DFT results

* Ga6CuBa (No. 123): r2SCAN meta-GGA (remark: metallic, and in good metals electrons carry most of the heat) Pugh's ductility index (B/G) 1.63, longitudinal sound velocity 4.26 km s⁻¹, vt 2.47 km s⁻¹, average elastic wave velocity vm 2.74 km s⁻¹, Debye temperature TD 302 K, κL,min 0.70 W/(m·K)
* CuRbSe4 (No. 19): r2SCAN+rVV10 Pugh's ductility index (B/G) 1.55, longitudinal sound velocity 2.85 km s⁻¹, vt 1.68 km s⁻¹, average elastic wave velocity vm 1.86 km s⁻¹, Debye temperature TD 186 K, κL,min 0.39 W/(m·K)
* AlCd2AgS4 (No. 121): r2SCAN meta-GGA Pugh's ductility index (B/G) 3.41, longitudinal sound velocity 4.53 km s⁻¹, vt 2.08 km s⁻¹, average elastic wave velocity vm 2.35 km s⁻¹, Debye temperature TD 245 K, κL,min 0.59 W/(m·K)
* CaLa3Si8 (P-4m2): r2SCAN meta-GGA (remark: metallic, and in good metals electrons carry most of the heat) Pugh's ductility index (B/G) 1.76, longitudinal sound velocity 5.55 km s⁻¹, vt 3.16 km s⁻¹, average elastic wave velocity vm 3.51 km s⁻¹, Debye temperature TD 375 K, κL,min 0.85 W/(m·K)
* Lu2CaO4 (No. 62): r2SCAN meta-GGA Pugh's ductility index (B/G) 1.70, longitudinal sound velocity 5.26 km s⁻¹, vt 3.02 km s⁻¹, average elastic wave velocity vm 3.35 km s⁻¹, Debye temperature TD 423 K, κL,min 1.1 W/(m·K)
* Mg9InSn2 (P4/mmm): r2SCAN meta-GGA (remark: metallic, and in good metals electrons carry most of the heat) Pugh's ductility index (B/G) 1.78, longitudinal sound velocity 4.81 km s⁻¹, vt 2.72 km s⁻¹, average elastic wave velocity vm 3.03 km s⁻¹, Debye temperature TD 321 K, κL,min 0.72 W/(m·K)
* Au4PdHf (No. 12): r2SCAN meta-GGA (remark: metallic, and in good metals electrons carry most of the heat) Pugh's ductility index (B/G) 3.63, longitudinal sound velocity 3.68 km s⁻¹, vt 1.65 km s⁻¹, average elastic wave velocity vm 1.86 km s⁻¹, Debye temperature TD 215 K, κL,min 0.58 W/(m·K)
* Ni2MgH3 (No. 64): r2SCAN meta-GGA (remark: metallic, and in good metals electrons carry most of the heat) Pugh's ductility index (B/G) 2.02, longitudinal sound velocity 6.33 km s⁻¹, vt 3.46 km s⁻¹, average elastic wave velocity vm 3.86 km s⁻¹, Debye temperature TD 585 K, κL,min 1.9 W/(m·K)
* Ir2RhScB (No. 123): r2SCAN meta-GGA (remark: metallic, and in good metals electrons carry most of the heat) Pugh's ductility index (B/G) 1.98, longitudinal sound velocity 5.58 km s⁻¹, vt 3.07 km s⁻¹, average elastic wave velocity vm 3.42 km s⁻¹, Debye temperature TD 423 K, κL,min 1.1 W/(m·K)
* Zr4InC2Bi (No. 187): r2SCAN meta-GGA (remark: metallic, and in good metals electrons carry most of the heat) Pugh's ductility index (B/G) 1.62, longitudinal sound velocity 5.38 km s⁻¹, vt 3.13 km s⁻¹, average elastic wave velocity vm 3.47 km s⁻¹, Debye temperature TD 390 K, κL,min 0.92 W/(m·K)
* TiHf3N (No. 221): r2SCAN meta-GGA (remark: metallic, and in good metals electrons carry most of the heat) Pugh's ductility index (B/G) 1.69, longitudinal sound velocity 4.95 km s⁻¹, vt 2.85 km s⁻¹, average elastic wave velocity vm 3.16 km s⁻¹, Debye temperature TD 363 K, κL,min 0.88 W/(m·K)
* Sn2Co2Y2C (No. 12): r2SCAN meta-GGA (remark: metallic, and in good metals electrons carry most of the heat) Pugh's ductility index (B/G) 2.61, longitudinal sound velocity 4.77 km s⁻¹, vt 2.40 km s⁻¹, average elastic wave velocity vm 2.69 km s⁻¹, Debye temperature TD 303 K, κL,min 0.76 W/(m·K)